DFT results

| crystal | symmetry | system | functional | remark | result |
|---|---|---|---|---|---|
| the gas-phase ion-pair formation e⁻ + AlBr3(CO) → AlBr3⁻ + CO⁺ + e⁻ | - | - | B2GP-PLYP-D3(BJ)//ωB97X-D3(BJ) | not checked against measurements | thermodynamic threshold (T = 0 K) 13.01 eV |
| initially bare GaN(101̄0) surface at HCl coverage of 3.0 nm⁻² | - | reaction HCl(g) → HCl(surface, split or whole), 0.99 nm² cell | (RPA+rSE)@PBEsol//r2SCAN+rVV10 | not checked against measurements | average reaction energy from zero to this coverage -3.02 eV |
| RuSi | Pm-3m | in tension along [111], other stresses relaxed | PBEsol | not checked against measurements; in r2SCAN an instability sets in before the peak | engineering strain corresponding to the ideal tensile strength 27.5 % |
| bare (110) face of molybdenum | - | reaction MoF6 → MoF4* + F* + F* (in which further bonds part too), 1.12 nm² cell | rev-vdW-DF2//r2SCAN+rVV10 | not checked against measurements; other bonds change too | ΔE_r for forming the adsorbed products from the non-interacting reactants, with the surface annealed -5.18 eV |
| gaseous GeH2(py) | - | name: dihydrido(pyridine)germanium | ωB97X-D3(BJ) | - | ZPE correction 2.879 eV |
| near-interface regular Al–O bond, a-Al₂O₃ on a-InGaZn₄O₇ | - | 2.9 Å into the amorphous Al2O3 from interface 1, total charge 0, reaction: Al-O + H2O → Al-OH + H-O | HISS | one path at one site in one model; the bonds that change differ from those named; not checked against measurements | ΔE_IS vs. neutral site + H₂O(g) 0.38 eV; final-state energy relative to the isolated neutral site and gas-phase H₂O 0.69 eV |
| amorphous SiO₂ with an amorphous Al₂O₃ overlayer | - | Al atom (bonded to 4 O at 1.71 to 1.86 Å; 2.3 Å from the defect's centre; 2.8 Å into the amorphous Al2O3 from the interface) at interstitial H (charge +1; 4.0 Å into the amorphous Al2O3 from the interface) in a stack | r2SCAN ΔSCF on HSE06 geometries | atoms' shifts narrowly missed their lab check; one small model of the interface; the frozen core made Al's shifts 12% off in test molecules | Al 2p core-level shift (CLS) referenced to the same atom in the defect-free cell 1.46 eV |
| MeOH adsorbed on amorphous HfO2 with 6.7 OH per nm² | - | coverage 0.84 per nm², intact | r2SCAN+rVV10 | one small patch, and a learned potential made the glass | deformation energy of the surface 0.55 eV; ΔE_def of the adsorbate 0.05 eV; adsorbate-slab interaction energy, excluding deformation energies -1.74 eV; E_ads,nl (nonlocal dispersion part of the adsorption energy) -0.26 eV; adsorption-induced change in zero-point energy 0.08 eV; highest adsorbate harmonic frequency 3108 cm⁻¹ |
| asymmetric 43.2° grain boundary (5 -8 4)/(-10 -2 1) (Σ35) in CsCl-type RuAl | - | - | r2SCAN | - | largest interstitial site radius, center to nearest nucleus 2.12 Å |
| zinc-blende AlAs | F-43m | Sn on As's site, charge -1, no free-carrier scattering, 1e20 defects/cm³ | r2SCAN + T-matrix and Boltzmann transport | this method missed its lab check on dopants that give free carriers; the defect's scattering is probably a little low | average phonon-defect scattering rate at 0.5 THz due to force-constant changes only 0.0059 ns⁻¹; average phonon-defect scattering rate at 1 THz due to force-constant changes only 0.10 ns⁻¹; average phonon-defect scattering rate at 1.5 THz due to force-constant changes only 0.67 ns⁻¹; average phonon-defect scattering rate at 2 THz due to force-constant changes only 3.9 ns⁻¹; average phonon-defect scattering rate at 3 THz due to force-constant changes only 57 ns⁻¹; average phonon-defect scattering rate at 4 THz due to force-constant changes only 37 ns⁻¹ |
| RuCp2 adsorbed on amorphous InGaZnO4 with 6.9 OH per nm² | - | coverage 0.86 per nm², intact | r2SCAN+rVV10 | not checked against measurements; one small patch, and a learned potential made the glass; the surface is metastable, as it has a lower form | binding energy to the surface (negative if bound) -0.99 eV |
| tetragonal CaPd₂P₂ | No. 139 | - | PBEsol | not checked against measurements | Sharvin conductance per unit area through the (001) plane 0.676 ×10¹⁵ S/m²; Sharvin conductance per unit area through the (100) plane 0.501 ×10¹⁵ S/m²; Sharvin conductance per unit area through the (110) plane 0.516 ×10¹⁵ S/m²; Sharvin conductance per unit area through the (101) plane 0.546 ×10¹⁵ S/m²; Sharvin conductance per unit area through the (111) plane 0.529 ×10¹⁵ S/m²; ballistic conductance per area, mean over all planes 0.580 ×10¹⁵ S/m² |
| the reactant complex of the gas-phase reaction Al(CH3CH(CH3)O)(CH3)2 + Si(NH2)(OSiH3)3 → Al(CH3)2(NH2) + Si(OSiH3)3(OCH(CH3)2) | - | singlet; second reactant: a molecular model of an amino group on oxide; surface modeled: silicon oxynitride | PBE0-D3(BJ)//ωB97X-D3(BJ) | not checked against measurements | relative enthalpy ΔH at 298 K (isolated reactants taken as zero) -111.4 kJ mol⁻¹ |
| La₂O₃(0001) (hexagonal, hydroxylated, 10.0 OH/nm²) | - | reaction OH* + aniline → NHPh* + H2O, 1.20 nm² cell, gas at 10 Pa | transition-state theory on ωB97M-V//r2SCAN+rVV10 | not checked against measurements; the slab has a lower form; the surface has many forms, and lower ones may exist | Arrhenius activation energy for product desorption into the gas phase at 250 °C 1.24 eV; log10 of the desorption rate constant of the gaseous product in s⁻¹ at 250 °C 4.9 |
| bare Cu(111) | - | inhibitor layer of trimethoxy(phenyl)silane (bound by SiPh(OMe)3 → SiC9H13O3* + ½ H2), 1.48 nm² cell | rev-vdW-DF2//r2SCAN+rVV10 | r2SCAN+rVV10 missed its lab check on layers' densities and losses; the full layer is unfavourable at 200 °C and 100 Pa; this layer may not form | full-layer coverage, until sites run out or further molecules gain over 0.5 eV less than the first 2.0 molecules per nm² |
| Rh_4 on clean distorted-cubic TaN(100) | - | lowest heaped or upright form | PBEsol | a soft, vacancy-free slab, unlike the real crystal | min. d(Rh–Rh), intracluster 2.47 Å; nearest-neighbour distance to surface N 1.96 Å; Bader charge transfer from the cluster to the support (positive when the cluster loses electrons) -1.25 e; total Hirshfeld spin moment of the cluster 0.0 μ_B; metal–support adhesion energy of the whole cluster, with the free cluster held in its adsorbed shape (positive if bound) 11.09 eV |